{"compound": "2H-MoSe₂", "system": "H interstitial", "method": "HSE06", "d_min(H–Mo), q = 0 [Å]": 1.82, "d_min(H–Mo), q = -1 [Å]": 1.79}